PBEsol run on tetragonal (P42/nmc) Hf0.5Zr0.5O2 with Sn on 12.5% of the cation sites, stress-free, one quasi-random Hf14Zr14Sn4O64 cell (remark: not checked against measurements) finished: shortest axis of the pseudocubic unit cell = 5.068 Å, intermediate edge length of the pseudocubic cell = 5.072 Å, longest cell edge in the pseudocubic setting = 5.226 Å
LDA run on HfO₂ in the centrosymmetric orthorhombic Pbcn structure with tantalum substituting for 6.25% of the cations and nitrogen for 3.12% of the anions, no applied stress, one SQS realization with cell contents Hf₃₀Ta₂O₆₂N₂ (remark: not checked against measurements) finished: shortest axis of the pseudocubic unit cell = 4.875 Å, intermediate edge length of the pseudocubic cell = 5.139 Å, longest cell edge in the pseudocubic setting = 5.646 Å
r2SCAN run on polar o-Hf₀.₅Zr₀.₅O₂ with 3.12% of the cations replaced by Ca and 1.56% of the O sites left vacant as compensation, +1% biaxial strain relative to the polar phase's (111) plane, lowest-energy orientation for this phase, one Zr₁₆Hf₁₅CaO₆₃ SQS cell (remark: not checked against measurements) finished: shortest axis of the pseudocubic unit cell = 5.079 Å, intermediate edge length of the pseudocubic cell = 5.113 Å, longest cell edge in the pseudocubic setting = 5.290 Å
r2SCAN run on monoclinic (P21/c) ZrO2 with Ca on 3.12% of the cation sites and compensating vacancies on 1.56% of the O sites, clamped to the polar phase's (001) plane at -1% biaxial strain, in its own lowest orientation, one quasi-random Zr31CaO63 cell (remark: not checked against measurements) finished: shortest axis of the pseudocubic unit cell = 5.025 Å, intermediate edge length of the pseudocubic cell = 5.235 Å, longest cell edge in the pseudocubic setting = 5.369 Å